Calculated properties

Ti at the Σ5 (001) twist grain boundary in fcc Cu, 1.56 solute atoms per nm² | RPBE (remark: the same calculation in r2SCAN missed its lab check) | lowest segregation energy E_seg,min with respect to the most stable solute site in bulk Cu (negative if bound): -0.22 eV